Calculations on the reaction RhCl(CO)2* + B* → Rh(CO)2* + BCl* on Rh(100) with rev-vdW-DF2 (remark: this method puts whole depositions too far uphill) yield a surface reaction energy ΔE, each adsorbate in its own cell of 0.20 eV.

Calculations on the Ge_{Zr}–Si_{Zr} complex in monoclinic ZrO2 in P21/c, no. 14 (charge +1, spin 1/2, about C1 symmetry, nucleus: O with 1 Si at 1.67 Å and 2 Zr at 2.44 to 2.61 Å, 2.14 Å from the atom with the most spin) with HSE06 yield a PAW-sphere p spin population of the atom of 0.334 electrons.

With rev-vdW-DF2 on r²SCAN+rVV10 geometries, we obtain for the reaction Si-O + NH3 → Si-NH2 + H-O of one molecule with one Si-O bond in amorphous Hf2Si2O5N2 (at one 1.6 Å bond picked as typical, with the attacked Si bonded to 2 O and 2 N, and the leaving O to 1 Si and 2 Hf at angles of 94° and 154° to the bond) (remark: the same calculation in r2SCAN+rVV10 missed its lab check on reaction energies; a learned potential made the glass; other bonds change too; the search is unsure in glasses with a metal) a net reaction energy E_rxn (reference: molecule in vacuum and empty glass matrix, negative values favorable) of 1.11 eV.

Calculations on an O atom (bonded to 2 In, 1 Ga and 1 Zn; 2.79 Å from the defect) at two interstitial H from a split H2 (charge 0; as one H on metal and a hydroxyl; the metals nearest to either H are Zn at 1.6 Å, Ga at 2.4 Å, Zn at 2.5 Å, Ga at 2.6 Å and Zn at 2.7 Å) in amorphous InGaZnO4 with a low mass density of 5.53 g cm⁻³ with HSE06 on r²SCAN geometries (remark: such values missed their lab check; a learned potential made the glass) yield a ¹⁷O quadrupole coupling C_Q (eQV_zz/h) of 1.86 MHz.

With RPBE on r²SCAN geometries, we obtain for the recoil ejection of CuH from the surface of clean Cu(111) surface after addition of 1.5 H/nm² (kick along the outward normal to the group CuH as a whole with ligands that it shared with its neighbours, which has 9 Cu-Cu and 2 H-Cu bonds to the surface and whose Cu lies 0.96 Å below the highest atom, 0.66 nm² cell at 0 K) (remark: the same calculation in r2SCAN missed its lab check on differences between elements' cohesive energies) an unrelaxed removal energy of neutral CuH (all atoms fixed) of 3.42 eV.

Calculations on subsurface interstitial P under the Si-terminated tetragonal WSi2(112) surface (1.2 P atoms/nm², most stable site 2.15 to 4.3 Å deep) with rev-vdW-DF2 (remark: metastable, as a structure with a displaced host atom lies over 1 eV lower) yield a z(P) − z(top atoms of clean surface) of -4.03 Å, a minimum P–Si interatomic distance of 2.10 Å, a minimum P–W interatomic distance of 2.19 Å and a P Bader charge of -1.32 e.

Calculations on a Ge atom (bonded to 1 Si at 2.41 Å and 2 Ge at 2.46 to 2.52 Å; 2.1 Å from the defect's centre; 6.2 Å into the Si0.5Ge0.5 from the interface) at a Si vacancy (charge -1; spin moment 1 μB; 4.9 Å into the Si0.5Ge0.5 from the interface) in a stack of coherently strained Si0.5Ge0.5 on (001) silicon with PBEsol ΔSCF on HSE06 geometries (remark: atoms' shifts narrowly missed their lab check; one small model of the interface; the mean of any spin-split line) yield a Ge 2p binding energy shift with respect to the same atom without the defect of -0.66 eV.

Calculations on the Cl_{O}–Mg_{Ga} complex in β-Ga2O3 (+1 charge state, total spin 1/2, 3-coordinate O site (average O–Ga distance 1.91 Å) and 6-coordinate Ga site (average Ga–O distance 2.00 Å), approximate point group C1) with r²SCAN on HSE06 geometries yield an integrated spin density summed over all Cl sites of 0.00 electrons, an integrated spin density summed over all Ga sites of -0.02 electrons, an integrated spin density summed over all Mg sites of 0.00 electrons and an integrated spin density summed over all O sites of 1.02 electrons.

Calculations on the reaction Si-H* + VO(OiPr)3 → Si-VO(OiPr)2* + iPrOH (ligand exchange on a hydrogen-ended surface) on Si(100)-(2×1)-H with singly H-terminated dimer atoms (cell cross-section 1.18 nm² parallel to the surface) with r²SCAN+rVV10 (remark: not checked against measurements; crowded by its periodic images) yield a barrier height referenced to the adsorbed state of 1.53 eV, a TS energy vs. separated reactants of 0.87 eV, an activation energy of the reverse reaction starting from the adsorbed products of 0.54 eV and an overall reaction barrier, maximum energy rise from any state to a subsequent state, including product desorption of 1.53 eV.

Calculations on gaseous CrCp(CO)2(NO) (name: dicarbonyl(cyclopentadienyl)(nitrosyl)chromium) with binary-encounter-Bethe (BEB) theory on Hartree-Fock orbitals with an ωB97M-V threshold (remark: not checked against measurements; its ionization threshold is unsure) yield an electron-impact TICS at 50 eV of 19.0 Å², an electron-impact TICS at 70 eV of 21.0 Å², an electron-impact TICS at 100 eV of 21.2 Å², an electron-impact TICS at 200 eV of 17.9 Å², an electron-impact TICS at 500 eV of 11.1 Å² and an electron-impact TICS at 1000 eV of 6.87 Å².

With HSE06 on r²SCAN geometries, we obtain for a Ga atom (bonded to 4 O at 1.84 to 1.86 Å) in amorphous Ga-Zn-O with Ga:Zn = 2:1 (pristine structure from quench run 5) (remark: such values missed their lab check; a learned potential made the glass; the sign means little, as η is near 1) a quadrupole interaction constant C_Q of the ⁷¹Ga nucleus of 13.5 MHz.

Calculations on the reaction O-AlMe2* + MeOH → O-AlMe(OMe)* + CH4 (co-reactant's ligand exchange; following O-H* + AlMe3 → O-AlMe2* + CH4; the grafted Al is bonded to one O and one OH of the surface) on (101) surface of α-cristobalite SiO2 with 4.9 Q³ silanols per nm² (calculated in a cell of 1.63 square nanometers) with HSE06-D3(BJ)//r²SCAN+rVV10 yield a calculated E_gap (thin slab, incl. surface states, before reaction) of 5.93 eV, an E_HOMO (slab, vs. vacuum, before reaction) of -7.30 eV, a position of the initial slab's lowest empty electronic state relative to E_vac of -1.37 eV, a calculated thin-slab band gap with surface states for the activated complex of 6.51 eV, a calculated E_gap (thin slab, incl. surface states, after reaction, any gas product removed) of 7.26 eV and a slab HOMO energy vs. vacuum after reaction (any gas-phase product removed) of -8.38 eV.

With HSE06, we obtain for Co_{Ti} in tetragonal SrTiO3 in I4/mcm, no. 140 (charge -1, spin 2, about C1 symmetry, nucleus: Ti with 6 O at 1.88 to 2.05 Å, 3.89 Å from the atom with the most spin) (remark: hardly checked against measurements for such a metal; the ground state is unsure; some of the distortion may be the host's own) a ⁴⁷Ti isotropic hyperfine coupling constant of -0.92 MHz and an A_dip(⁴⁷Ti) (A∥ = A_iso + 2A_dip) of -0.35 MHz.

With r2SCAN, we obtain for Ir impurity in MoSi2 in I4/mmm, no. 139 (element-rich limits at μi = μi(pure element) or where a vacancy formation energy reaches zero, other compounds neglected) (remark: this method missed its lab check; may not be converged with the cell's size; this route is in doubt) an equilibrium activation energy Q for diffusion via Mo vacancies in the Mo-rich limit, measured from its lowest-energy site of 9.90 eV, an activation energy for Si-vacancy-mediated diffusion at equilibrium under Mo-rich conditions, referenced to the most stable site of 2.91 eV, an activation energy for Mo-vacancy-mediated diffusion at equilibrium under Si-rich conditions, referenced to the most stable site of 8.49 eV and an equilibrium activation energy Q for diffusion via Si vacancies in the Si-rich limit, measured from its lowest-energy site of 5.73 eV.

With harmonic transition-state theory on RPBE//rev-vdW-DF2, we obtain for the elementary step Ni(CH2CHCH2)2* → Ni(CH2CHCH2)* + CH2CHCH2* on NiSi(111) (Ni/Si termination) precovered with 5.2 I per nm² (1.16 nm² of surface per periodic cell) (remark: the saddle has no imaginary mode on a rigid slab; the surface itself rearranges; may be too fast, as any rise to the separated fragments isn't counted) a log10 of the reactive sticking probability at 300 °C, assuming no blocking by the layer of -23.5.

With rev-vdW-DF2, we obtain for an ordered monolayer of the thiol C4H10S (R-SH → RS* + ½ H2, R = butyl) on bare CoSi2(111), ending in a Si-Co-Si trilayer (grafting density 4.1 molecules/nm², 2 per simulation cell) a number of gauche defects in the tails of 0 per cell, an average number of bonds to the surface of 2 per molecule, an average distance from the adsorbate's S to the surface Si atoms it is bonded to of 2.22 Å and an average distance from the adsorbate's S to the surface Co atoms it is bonded to of 2.33 Å.